SnS-type SnGeSSe monolayer in which Ge and S sit on the upper side and Sn and Se on the lower side, polar distortion along zigzag, clamped to the polar-phase lattice constants by r2SCAN meta-GGA (remark: not checked against measurements) → energy relative to the polar form 666.71 meV per 4-atom cell
an SnS-type monolayer of Ge2STe (Ge and S above, Ge and Te below), in a form with no polar shift, on the polar form's lattice by r2SCAN+rVV10 (remark: not checked against measurements; the gap closes away from the polar form, so it's sensitive to the k-mesh) → energy relative to the polar form 496.58 meV per 4-atom cell